First-principles data

P substituting for S (4-fold site) in Bi2OS2 in Cmme (1 in 12) was studied in DFT (LDA) (remark: doubtful), where its cell spin magnetic moment equals 0.461 μB and its largest single-site spin moment (m_max) equals 0.255 μB.

Within revTPSS, an antimony dopant on a selenium site (Sb_Se) in NaAlSe2 in No. 15 (substitution level 1/16) is found to have a cell spin magnetic moment of 1 μB and a largest single-site spin moment (m_max) of 0.282 μB.

Within DFT-r2SCAN, neutral interstitial hydrogen (H_i) in Zn2PBr in No. 122 (periodic cell with 32 atoms) is found to have a cell spin magnetic moment of 1 μB and a largest single-site spin moment (m_max) of 0.268 μB.

Within TASK, a titanium dopant on a gallium site (Ti_Ga) in rhombohedral lanthanum gallate (with 12.5% titanium) is found to have a cell spin magnetic moment of 1 μB and a largest single-site spin moment (m_max) of 0.848 μB.

Within DFT-r2SCAN, Au substituting for Pt in K3PtH5 in P4/mbm (1 in 4) is found to have a cell spin magnetic moment of 1 μB and a largest single-site spin moment (m_max) of 0.084 μB.

Within DFT-r2SCAN, a neutral oxygen vacancy (V_O) in BaIrSbO6 in No. 149 (periodic cell with 27 atoms) is found to have a cell spin magnetic moment of 4 μB and a largest single-site spin moment (m_max) of 0.887 μB.

Within vdW-DF-C09, a neutral gallium vacancy (V_Ga) (site 4 of 4) in InGaPAs in No. 160 (periodic cell with 48 atoms) (remark: doubtful: the moment doesn't fit the electron count, so bands are partly filled on this k-mesh) is found to have a cell spin magnetic moment of 0.766 μB and a largest single-site spin moment (m_max) of 0.273 μB.

A ruthenium dopant on a nickel site (Ru_Ni) in IrCoNiAl3 in No. 156 (substitution level 1/6) was studied in DFT-PBEsol (remark: doubtful), where its cell spin magnetic moment equals 2.579 μB.

A neutral chromium vacancy (V_Cr) in a sheet of LiCrBr4 (periodic cell with 36 atoms) was studied in DFT (LDA), where its cell spin magnetic moment equals 12 μB and its largest single-site spin moment (m_max) equals 2.892 μB.

A sulfur dopant on an oxygen site (S_O) (site 2 of 3) in huntite-type EuAl3B4O12 (substitution level 1/24) was studied in HISS, where its cell spin magnetic moment equals 12 μB and its largest single-site spin moment (m_max) equals 5.965 μB.

Within DFT-PBEsol, a niobium dopant on an aluminum site (Nb_Al) (site 3 of 3) in Al4CO4 (aluminum tetraoxycarbide) in No. 36 (with 6.25% niobium) is found to have a cell spin magnetic moment of 2 μB.

Within DFT-PBEsol, a neutral Fe vacancy in Fe2ZrO5 in Cmcm (48-atom cell) is found to have a cell spin magnetic moment of 2 μB and a largest single-site spin moment (m_max) of 3.727 μB.